hydroxylated (101) face of α-cristobalite SiO₂ with 4.9 OH nm⁻² present as single silanols, band of the O-H stretch of hydrogen-bonded OH bonded to Si (the higher in wavenumber of 2 such; one mode per cell) at the reacting site after the step Mg-O-H* + Hf(NMe2)4 → Mg-O-Hf(NMe2)3* + HNMe2 (earlier: MgCp2 binds at O-H and loses Cp as CpH, then H2O replaces the grafted group's Cp with OH, releasing CpH), cell area 1.6 nm² by r2SCAN+rVV10 (remark: not checked against measurements; the product may have lower forms) → infrared intensity (per cell, field normal to the surface) 19 km/mol